First-principles data

compound & space group & system & theory & remark & result & measured \\
\hline
CuAu-ordered silver indium sulfide & - & - & r²SCAN+rVV10 & - & computed band gap 0.62 eV & AgInS2 (phase not stated): band gap = 1.9 eV \\
Pt$_{8}$Sb & P$\bar{3}$m1, no. 164 & - & r2SCAN meta-GGA & - & bulk modulus 240 GPa & - \\
Pu2C3-type yttrium sesquicarbide & - & - & r2SCAN meta-GGA & - & elongation of the equilibrium shape 1; flatness of the equilibrium shape 1; mean surface energy of the equilibrium shape 1.14 J/m²; formation energy of a 5 nm particle -0.270 eV per atom; sphericity of the equilibrium shape 0.96 & - \\
wadeite-type Rb$_{2}$HfSi$_{3}$O$_{9}$ & - & - & r2SCAN meta-GGA & - & density 4.36 g/cm³; energy above competing phases -34 meV/atom; cohesive energy 6.25 eV/atom & - \\
Tl$_{2}$Ge$_{2}$O$_{7}$ & C2/m, no. 12 & - & r2SCAN meta-GGA & - & formation energy -1.32 eV/atom & - \\
Al$_{8}$NbMo$_{3}$N$_{16}$H$_{8}$ & P6$_{3}$/mmc, no. 194 & - & r2SCAN meta-GGA & - & formation energy -0.98 eV/atom & - \\
Zn$_{4}$P$_{6}$ON$_{12}$ & I$\bar{4}$3m, no. 217 & - & r2SCAN meta-GGA & - & bulk modulus 169 GPa & - \\
Ta$_{4}$GaC$_{3}$ & P6$_{3}$/mmc, no. 194 & - & r2SCAN meta-GGA & - & magnetic moment 0.00 μB/atom & - \\
Fe2Al2N & P-4m2 & - & r2SCAN meta-GGA & - & magnetic moment 0.95 μB/atom & - \\
Ba$_{16}$Hf$_{8}$S$_{35}$ & P1, no. 1 & - & r²SCAN+rVV10 & - & formation energy -2.13 eV/atom & - \\
KCuSc$_{2}$S$_{4}$ & R3m, no. 160 & - & r²SCAN+rVV10 & - & formation energy -1.77 eV/atom & - \\
Fe$_{10}$Pd$_{17}$Al$_{3}$ & Cmmm, no. 65 & - & r2SCAN meta-GGA & - & largest atomic moment 3.39 μB; magnetisation 1.00 T; size of the spin polarisation at Fermi level 52 %; lead of parallel spins over the best other order 7 meV per magnetic atom & - \\
MnRhTe$_{4}$ & P2/m, no. 10 & - & r2SCAN meta-GGA & the magnetic order is undecided & largest atomic moment 4.01 μB; magnetisation 0.28 T; size of the spin polarisation at Fermi level 12 %; lead of parallel spins over the best other order -1 meV per magnetic atom & - \\
ZrIr & Cmcm, no. 63 & (110) surface & r2SCAN meta-GGA & - & surface energy 2.01 J/m2 & - \\
ScMgZrNb2Al5 & R-3m & - & r2SCAN meta-GGA & - & shear modulus 82 GPa; Young's modulus 197 GPa & - \\
CoSi$_{4}$ & I4$_{1}$/amd, no. 141 & - & r2SCAN meta-GGA & - & shear modulus 91 GPa; Young's modulus 228 GPa & - \\